DFT results

| crystal | symmetry | functional | mean electron mass [electron masses] |
|---|---|---|---|
| ordered ZnGe$_{0.5}$Si$_{0.5}$As$_2$ | I$\bar{4}$ | HSE06 | 0.18 |
| ScGa2AlN4 | P2/m | r2SCAN | 0.30 |
| ordered SbScSe$_{0.5}$S$_{1.5}$Te | Cm | HSE06+D3(BJ) | 0.67 |
| MgZrIrAl | F$\bar{4}$3m | EV93 | 1.28 |
| ordered Cd$_{0.4}$Zn$_{0.6}$Te | I$\bar{4}$m2 | r2SCAN | 0.10 |
| Be$_2$AsN$_3$ | Cmc2$_1$ | r2SCAN | 0.55 |
| Cu$_2$SiS$_2$Se | Imm2 | TASK | 0.35 |
| Ag2HgSiTe2Se2 | Pc | r2SCAN | 0.12 |
| Cd4HgZnTe6 | P3m1 | r2SCAN | 0.07 |
| BaIn$_2$P$_2$ | R$\bar{3}$m | r2SCAN | 0.08 |
| Cs2Li3I5 | C2/m | WC | 0.31 |
| AgAuCdSiS4 | I-4 | r2SCAN | 0.18 |